Compound & Space group & Case & Theory & WF [eV] \\
\hline
As₄MoV(010) surface & Cm & slab thickness = 6.5 Å & r2SCAN+SOC & 4.75 \\
Ti3Zn2Ga & P4/mmm & (110) surface, 4.0 Å film & DFT-LDA & 3.59 \\
L12 FePd3 & Pm-3m & (311) surface, 3.5 Å film & AM05 & 4.33 \\
CoGeIrTi(100) surface & I-4m2 & slab thickness = 7.7 Å & r²SCAN & 4.37 \\